Computed values

Task: estimate the GGA-PBEsol result for CsRbOsO$_{4}$ (I$\bar{4}$).
Answer: volume per atom 26.3 Å3/atom